DFT results

crystal  symmetry  system  method  highest stable charge state [e]  lowest stable charge state [e]
ceria (CeO2)  Fm-3m, no. 225  C_Ce  r²SCAN with HSE06 band edges  4  0.00
ScAl7N8  Cm  W on Sc's site, an ordered alloy  r²SCAN with HSE06 band edges  3  -2